monoclinic SbInS₃ in P2₁/m
functional: vdW-DF-cx
remark: doubtful: it includes the strain energy of another functional's geometry
E_f: -0.51 eV/atom

rhombohedral ordered Sn₀.₂₅Ge₀.₃₇₅Si₀.₃₇₅ in R3m
functional: PBEsol
θD from the mean sound velocity: 339.8 K